Simulation summary

Formula & Symmetry & System & experiment & Theory & Result \\
\hline
Hf3C2N & P-3m1 & - & - & MS-B86bl & density of electronic states g(E) within roughly 0.2 eV on either side of the Fermi level 0.152 states/eV per atom \\
Ge3O4 & P21/c & +0.75% uniaxial strain along [001] & - & rVV10 & ΔE vs. the undeformed cell 0.242 meV atom⁻¹; uniaxial stress (+ tensile, − compressive) 0.812 GPa \\
ordered W$_{0.5}$Mo$_{0.5}$Si$_2$ & No. 123 & - & - & HSE06 & density of electronic states g(E) within roughly 0.2 eV on either side of the Fermi level 0.051 states/eV per atom \\
stannite CZGS & No. 121 & +1.6% strain applied along the [001] axis & unstrained Cu2ZnGeS4 (stannite, I-42m): band gap = 2.25 eV (300 K, direct) & WC & calculated VBM–CBM gap 0.42 eV \\